Ti2Al3Co3 (R-3m)
functional: PBEsol
remark: without LO-TO splitting
highest-frequency Γ mode without LO–TO splitting: 430 cm-1

tetragonal HgF2 (P4_2/mnm)
functional: AFQMC
cohesive energy per atom: 2.260 eV/atom
expt.: HgF2 (Fm-3m): cohesive energy 2.25 eV per atom (heats of formation)

tetragonal Al2Cu (I4_1/amd)
functional: r2SCAN
calculated band gap E_g: 0.0 eV
expt.: Al2Cu (Al2Cu type, I4/mcm): band gap 0 eV (a metal, no gap)

rock-salt RbF (Fm-3m), +2% uniaxial strain along [110], other dimensions held
functional: GW (G0W0@PBEsol)
calculated band gap E_g: 9.0 eV
expt.: unstrained RbF (NaCl structure, Fm-3m): band gap 10.3 eV

triclinic C22H12O2 (P1)
functional: mTASK
calculated minimum direct band gap: 1.938 eV

cubic WAg (Pm-3m), at 6 GPa
functional: EAM (force field)
atomic volume: 16 Å³/atom

tetragonal KF5 (I4_1/amd)
functional: r2SCAN
formation energy per atom: -1.0 eV/atom

AgAuGa8 (C222)
functional: rVV10
remark: doubtful: it includes the strain energy of another functional's geometry
formation energy per atom: 0.0 eV/atom

cubic Mn4Ru8SbAs3 (Pm-3m), -1.5% uniaxial strain along [001]
functional: r2SCAN
magnetic moment per atom: 1.0 Bohr magnetons per atom

orthorhombic GeSi2O6 (C222), +0.8% biaxial strain in the (001) plane
functional: mBJ
conduction-band effective mass: 0.66 m_0

monoclinic Hf2MoWO10 (Pm), +0.5% biaxial strain in the (001) plane
functional: r2SCAN
E_strain: 0.604 meV atom⁻¹
average in-plane stress (σ_xx + σ_yy)/2 (tensile > 0): 1.813 GPa

CeAu2P2 (I4/mmm)
functional: PET-OMat-S (machine-learned potential)
atomic volume: 19 Å³/atom

In2Al5GaTe4S4 (Cm)
functional: B3LYP
calculated band gap E_g: 1.1 eV

tetragonal BaSe2S (P-42_1m)
functional: MACE-MPA-0 (machine-learned potential)
atomic volume: 29 Å³/atom

monoclinic AgZnGaS3 (Cm), +2% biaxial strain in the (001) plane, other dimensions held
functional: LDA
calculated minimum direct band gap: 0.503 eV

monoclinic Ba3Sr3Pb2SbGe3 (C2), +2% biaxial strain in the (010) plane
functional: r2SCAN
maximum first-shell Ge–neighbour separation r_max: 2.929 angstrom
lattice strain perpendicular to the (010) planes: -1.252 %

orthorhombic Mn3Ga4 (Immm)
functional: SevenNet-l3i5 (machine-learned potential)
atomic volume: 15 Å³/atom

V5Al (C2/m)
functional: PBEsol
atomic volume: 13 Å³/atom

monoclinic YAgSe2 (C2/m), -1.5% biaxial strain in the (100) plane
functional: r2SCAN
remark: doubtful
conduction-band effective mass: 0.72 m_0

Ba6TiO8 (Fm-3m)
functional: rigid-ion Morse (force field)
atomic volume: 21 Å³/atom

tetragonal CuZnHgBSe4 (I-4)
functional: PET-OMAD-S (machine-learned potential)
formation energy per atom: -0.3 eV/atom

cubic Ru13Sn3 (Pm-3m), on the lattice of Fe13Sn3
functional: PBEsol
avg. NN distance r_NN: 2.531 angstrom
mean distance between the Ru site and its first-shell neighbors: 2.668 angstrom

triclinic C16H22Br6F2Sb2Sn (P-1)
functional: r2SCAN+D3(BJ)
static dielectric constant ε_0: 5

trigonal K2AlF6 (P-3m1), at 20 GPa
functional: OFR2
density of states within about 0.2 eV of the Fermi energy: 1.160 states/eV per atom